Crystal  Symmetry  Case  Functional  Result
Ag3O4  P21/c  (010) surface, 4.6 Å film  r²SCAN+D3(BJ)  N(E) within ~0.2 eV of E_F 0.727 states/eV per atom
BiSbS2I2  Pmc2_1  free-standing 2D crystal, 1-layer  HSE06  calculated energy band gap 2.41 eV